Simulation summary

| Compound | Space group | Case | Functional | Remark | Result |
|---|---|---|---|---|---|
| GaF3 bulk | R-3c | etch reaction GaF3(s) + 2 Hacac(g) → GaF(acac)2(g) + 2 HF(g) | rev-vdW-DF2//r²SCAN+rVV10 | only r2SCAN+rVV10 has a lab check's verdict | overall reaction energy per atom removed 1.38 eV |
| isolated neutral Ar–Mo atom pair | - | lowest-energy state found, classical scattering from the repulsive branch, Ar incident on Mo at rest, as a function of laboratory energy | scalar-relativistic r²SCAN | not checked against measurements | nuclear stopping cross section (at 142 eV) 241 eV Å²; nuclear stopping cross section (at 425 eV) 433 eV Å²; nuclear stopping cross section (at 1416 eV) 740 eV Å²; nuclear stopping cross section (at 4249 eV) 1070 eV Å² |
| amorphous SiO2 with 4.1 OH per nm² | - | full inhibitor layer of methoxytrimethylsilane (bound by SiMe3(OMe) + H* → SiC3H9* + CH4O), 1.45 nm² cell, 2.8 molecules per nm² | r²SCAN+rVV10 | this method missed its lab check on layers' densities and losses; one patch of a glass that a learned potential made; the slab has a lower form; this layer may not form | mean reaction energy per molecule -0.32 eV; reaction energy of putting back the most weakly held molecule -0.10 eV |
| gallium arsenide | F-43m, no. 216 | mode I cleavage on (110), interlayer spacing 2.00 Å at the cut, mixed Ga/As termination on both faces | r²SCAN | on a k-mesh that may miss the band edges | calculated band gap (rigidly separated, far apart) 0.33 eV |
| reaction MoH2(cyclo[CCHCHCHCH])(Cp)* → MoH2(Cp)* + cyclo[CCHCHCHCH]* on Mo(321) | - | - | optB88-vdW//rev-vdW-DF2 | the same calculation in rev-vdW-DF2 missed its lab check | activation barrier from the adsorbed reactant 0.44 eV |
| Ruddlesden-Popper phase Sr3Ti2O7 with 4 Ca substituted for Sr in a cell of 2 formula units | - | lowest arrangement found, stress-free, space group Cmc21, the ideal Ruddlesden-Popper cell's axes a ≤ b | r²SCAN+rVV10 | this method missed its lab check; the cell is polar, so this may be a frozen ferroelectric's response | soft-mode frequency along a 47 cm-1; soft-mode frequency along b 47 cm-1; soft-mode frequency along c 205 cm-1; soft-mode share of the ionic permittivity along a 0.35; soft-mode share of the ionic permittivity along b 0.35; soft-mode share of the ionic permittivity along c 0.27 |
| CH2_ad on the mixed Co–Si termination of CoSi(100) already covered by Si adatoms at an areal density of 15.4 nm⁻² | - | supercell area of 1.17 nm² | rev-vdW-DF2 | - | net Bader charge on the adsorbate -1.27 e; work function change on adsorption -0.14 eV; highest harmonic wavenumber of the adsorbate 3022 cm-1 |
| monoclinic ZrO2 | P21/c | interstitial F, net spin 1 μB at charge 0 and 0 μB at charge -1, in a metastable form at charge -1 | HSE | the host also self-traps holes; from an extrapolated curve; such barriers missed their lab check, and real ones can be far lower | classical capture barrier from the configuration-coordinate curves (hole capture at charge -1) 0.01 eV |
| NH + Br⁻ channel of DEA to gaseous NHBr | - | - | B2GP-PLYP-D3(BJ)//ωB97X-D3(BJ) | not checked against measurements | thermochemical threshold energy at 0 K -1.20 eV |
| H/Ge(110) surface, H-covered everywhere but the reaction site | - | reaction SiHCl3(g) → SiCl3* + H* (dissociative adsorption) at two bonded surface atoms (bare Ge and bare Ge), 1.36 nm² supercell | transition-state theory on rev-vdW-DF2//r²SCAN+rVV10 | r2SCAN+rVV10 missed its lab check on barriers | log10 of the rate of crossing the barrier in s⁻¹ (from the gas at 1 Torr, per free site, 300 °C) -4.9; log10 of the rate of crossing the barrier in s⁻¹ (from the gas at 1 Torr, per free site, 400 °C) -4.0; log10 of the rate of crossing the barrier in s⁻¹ (from the gas at 1 Torr, per free site, 500 °C) -3.3; log10 of the rate constant of crossing the barrier in s⁻¹ (from the adsorbed state, 300 °C) 3.4; log10 of the rate constant of crossing the barrier in s⁻¹ (from the adsorbed state, 400 °C) 4.7; log10 of the rate constant of crossing the barrier in s⁻¹ (from the adsorbed state, 500 °C) 5.6 |
| abstraction SiH(CH3)3(g) + OH(g) → SiH(CH2)(CH3)2(g) + H2O(g) | - | - | PBE0-D3(BJ)//ωB97X-D3(BJ) | - | reaction enthalpy at 298 K -67.0 kJ/mol |
| a free-standing (001) film of 4 cation layers cut from non-polar orthorhombic (Pbcn) HfO2 | - | indexed on a 4.9 × 5.7 × 5.2 Å cell, bare | PBEsol on r²SCAN+rVV10 geometries | not checked against measurements | surface energy (mean of both faces) 1.65 J/m2; energy relative to the bulk monoclinic (P21/c) phase 854.9 meV per cation; energy of the crystal that it was cut from relative to the bulk monoclinic (P21/c) phase 133.1 meV per cation; magnitude of the difference between its faces' vacuum levels 0.00 eV |
| cyclo[C(CHC)CHCHCHCH] surface species on ruthenium (0001) | - | - | rev-vdW-DF2 | - | net Bader charge on the adsorbate -0.84 e; work function change on adsorption (one adsorbate per 1.02 nm²) -0.85 eV; highest harmonic wavenumber of the adsorbate 3104 cm-1 |
| IGZO | P2/m, no. 10 | Se on the O site (SeO), cation-ordered structure, O site coordinated by 2 Ga + 2 Zn (mean distance 2.03 Å), total magnetic moment 0 μB for q = +2 and 1 μB for q = +1 | r²SCAN | one charge is never the lowest (negative U); from an extrapolated curve; such values missed their lab check | relaxation energy (charge +2, from the geometry of charge +1) 1.07 eV; relaxation energy (charge +1, from the geometry of charge +2) 2.40 eV |
| BN | F-43m | interstitial C, in the lowest form on its migration path | r²SCAN | not checked against measurements | lowest principal value of the elastic dipole (positive if it expands the crystal) (charge +2, Fermi level at the valence band top) 14.2 eV; middle principal value of the elastic dipole (positive if it expands the crystal) (charge +2, Fermi level at the valence band top) 22.4 eV; highest principal value of the elastic dipole (positive if it expands the crystal) (charge +2, Fermi level at the valence band top) 45.7 eV |
| third intermediate in the aqueous cleavage of the Si-Si bond of Si(SiH3)F2-SiH3 (a cluster model of silicon) by HF2⁻ with NH4⁺ | - | 3 further explicit waters, etchant at 1 mol/L, its parts already together, associative path; at this point: with the bond broken and a new group on the center | ωB97M-V/SMD//B3LYP-D4 | - | intrinsic atomic orbital charge on the central Si 1.67 e; intrinsic atomic orbital charge on the leaving Si -0.27 e |